Within DFT (r2SCAN), ordered AlP0.4Sb0.6 (I-4m2) is found to have an average electron effective mass of 0.25 m₀.
TiMnIrGe (F-43m) was studied in DFT (r2SCAN), where its average electron effective mass equals 0.54 m₀.
Pb2CdS2Se (P1) was studied in hybrid DFT (HSE06) (remark: doubtful), where its average electron effective mass equals 0.26 m₀.
Within DFT (r2SCAN), Ga2S5 (I4/m) (remark: doubtful) is found to have an average electron effective mass of 0.67 m₀.
Within DFT (r2SCAN), RbAlSbH (R3m) is found to have an average electron effective mass of 0.40 m₀.
Within DFT-PBEsol, Rb2CuAuI2Br4 (Fmmm) is found to have an average electron effective mass of 0.26 m₀.
Cs4RhO4 (C2/m) was studied in PBEsol+SOC (remark: doubtful), where its average electron effective mass equals 3.05 m₀.
Within WC, MgYCuP2 (P3m1) (remark: doubtful: the gap is so narrow that the bands may be inverted) is found to have an average electron effective mass of 0.46 m₀.
PbCdI4 (C2/m) was studied in vdW-DF-cx, where its average electron effective mass equals 0.40 m₀.
Within DFT-PBEsol, Zn3STeSe (Cc) is found to have an average electron effective mass of 0.11 m₀.
Within DFT (r2SCAN), Sr2CaIn2As4 (C2/m) is found to have an average electron effective mass of 0.33 m₀.
Cs2PtF4Cl2 (I4/mmm) was studied in N12, where its average electron effective mass equals 1.35 m₀.
Nb2SnO6 (C2/m) was studied in BLYP (remark: doubtful), where its average electron effective mass equals 1.02 m₀.
Within DFT (r2SCAN), Al2GeO5 (Cmcm) is found to have an average electron effective mass of 0.46 m₀.
Within DFT-PBEsol, InGaAl3Sb5 (Cm) (remark: doubtful) is found to have an average electron effective mass of 0.05 m₀.
CaPb3Ge2O8 (C2) was studied in DFT (r2SCAN), where its average electron effective mass equals 1.28 m₀.